DFT results

compound; space group; method; net magnetic moment [μB/atom]
monoclinic wolframite-type CuWO4; P2/c; r²SCAN+U; 0.00
orthorhombic AuBi₄NiSn₂; No. 41; r²SCAN+rVV10; 0.00